DFT results

| Compound | System | Functional | Remark | Result |
|---|---|---|---|---|
| the second transition state in the aqueous cleavage of the Si-N bond of SiCl(OH)2-NHSiH3 (a cluster model of nitride with leftover Cl) by water (helped by H3PO4) | 3 further explicit waters, etchant at 1 mol/L, associative path; at this point: 2 H transfers | B3LYP-D4/C-PCM | - | Si-N distance (bond to the leaving group) 1.787 Å; magnitude of the imaginary frequency 923 cm-1 |
| gas-phase dissociative ionization e⁻ + HfCp(OH) → Hf(OH)⁺ + Cp + 2 e⁻ | - | ωB97M-V//ωB97X-D3(BJ) | not checked against measurements; spin-contaminated | thermochemical threshold energy at 0 K 10.73 eV |
| amorphous InGaZnO4 of low density (4.75 g/cm³) | In atom (bonded to 6 O; 2.72 Å from the defect) at interstitial H (charge +1; as a hydroxyl; nearest metals Ga at 2.3 Å, Ga at 2.6 Å, In at 2.7 Å, Ga at 2.9 Å and Ga at 3.1 Å) | LAK on r2SCAN geometries | such values missed their lab check, which had only other elements; a learned potential made the glass; includes a lasting rearrangement of the glass | quadrupole coupling C_Q of ¹¹⁵In -64 MHz |
| undercoordinated C site (three Si neighbors, one dangling bond) to which F has been added near the boundary between SiO$_2$ and the polar planes of 4H-SiC (model 3) | 0.9 Å into the 4H-SiC from interface 2, the C face, (000-1), of 4H-SiC against SiO2 | HISS | one site in one model; the site was built around H, so may be tight; a lower structure may be missing; a nearby site is lower; a lower state of another sort isn't counted; includes a wider rearrangement of the stack; not checked against measurements | binding energy (positive if bound) relative to a free F atom (Fermi level at the CBM of 4H-SiC) 2.81 eV |